Simulation summary

| crystal | symmetry | system | method | remark | result |
|---|---|---|---|---|---|
| ordered Mg0.625Zn0.375O | R-3m | Cu substitutional on Mg (site 2 of 3), 20% Cu-doped | optB88-vdW | - | total magnetization of the cell 1 μB; maximum atom-resolved spin moment 0.560 μB |
| Al3Fe2Mn | P4/mmm | - | r2SCAN meta-GGA | doubtful: it relaxed to a cell whose proportions differ from the given one's by over 8% | mean density of states in a window of roughly ±0.2 eV centred on EF 0.708 states/eV per atom; spin polarisation in the vicinity of the Fermi level -55.86 %; elastic modulus C11 25.18 GPa; elastic modulus C12 225.6 GPa; elastic modulus C13 72.07 GPa; elastic modulus C33 170.3 GPa |